Simulation summary

When InGaZnO₄ (R3m) doped with zirconium to 7.7×10²⁰ atoms/cm³ (6.25% of the zinc sites) (crystal with Ga and Zn in separate layers, periodic array of neutral dopants, at the undoped r2SCAN lattice, no spin-orbit coupling) is calculated with TASK on r²SCAN geometries (remark: not checked against measurements), the Fermi level above the conduction band edge (undoped host with as many electrons in rigid bands) is 1.326 eV and the density of states at the Fermi level (undoped host with as many electrons in rigid bands) is 2.2e+21 per eV per cm³. We ran r²SCAN on β-Ga2O3 (C2/m) with Nb on 8.33% of the Ga sites (3.2×10²¹ cm⁻³) (periodic array of neutral dopants, site beside 6 O, at the undoped r2SCAN lattice, site symmetry m, no spin-orbit coupling) (remark: not checked against measurements; dopant states pin the Fermi level, so the carrier count is an estimate) and found that its Fermi level above the conduction band edge is 0.781 eV. We ran r²SCAN on Si₃Ge in the P-4m2 structure with 4.17% Bi occupancy of the Si sublattice (1.5×10²¹ cm⁻³) (ordered alloy, periodic array of neutral dopants, site beside 2 Si and 2 Ge, at the undoped r2SCAN lattice, site symmetry mm2, no spin-orbit coupling) (remark: not checked against measurements; another form is close in energy, and other methods may prefer it; the sampled k-points may miss some valleys) and found that its Fermi level above the conduction band edge is 0.451 eV. When 3C-SiC (F-43m) with P on 1.56% of the C sites (7.6×10²⁰ cm⁻³) (periodic array of neutral dopants, at the undoped r2SCAN lattice, no spin-orbit coupling) is calculated with LAK on r²SCAN geometries (remark: not checked against measurements), the Fermi level above the conduction band edge (undoped host with as many electrons in rigid bands) is 0.410 eV and the density of states at the Fermi level (undoped host with as many electrons in rigid bands) is 3e+21 per eV per cm³.